Calculated properties

PBEsol predicts that Au_In in rhombohedral diindium trioxide (25% Au substitution) has a total magnetic moment per cell of 1.987 μB and a highest spin moment of any atom of 0.825 μB.
PBEsol gives the (101) facet of tetragonal ordered CoGa₀.₈Al₀.₂ (No. 123) (thickness t = 11.1 Å) a calculated band gap of 0.00 eV.
HSE06 gives the (101̄0) facet of hexagonal Al₃AsSb₂ (No. 186) (thickness t = 3.7 Å) a calculated band gap of 2.23 eV.
PBEsol gives rhombohedral BaPdInGa (No. 160) a density of states within about 0.2 eV of the Fermi energy of 0.720 states/eV per atom and a mean magnitude of the group velocity on the Fermi surface of 4.252 10⁵ m/s.